Computed values

compound, case, theory, remark, result
otherwise H-covered Si(001)-2×1 with rebonded SB steps, "reaction C2H2(g) → C2H2* (addition to dangling bonds; one C atom bonds to each site) at the two atoms of the upper terrace's last dimer (bare Si and bare Si), 4.73 nm² cell", r2SCAN+rVV10, not checked against measurements; one of the step's bonds has already formed, "adsorption energy prior to reaction, negative for binding -0.82 eV"
α-cristobalite SiO2(101) with 4.9 single Si-OH groups per nm², "reaction O-H* + Sb(OEt)3 → O-Sb(OEt)2* + EtOH (first ligand exchange), periodic surface cell, 1.63 nm²", r2SCAN+rVV10, not checked against measurements, "adsorption energy prior to reaction, negative for binding -1.32 eV; E(separated products) − E(separated reactants) -0.76 eV; reaction energy at the most stable site found, from separated reactants to separated products -0.96 eV; pre-desorption reaction energy, from separated reactants to adsorbed products -1.63 eV; ΔE_des of the gaseous product 0.87 eV"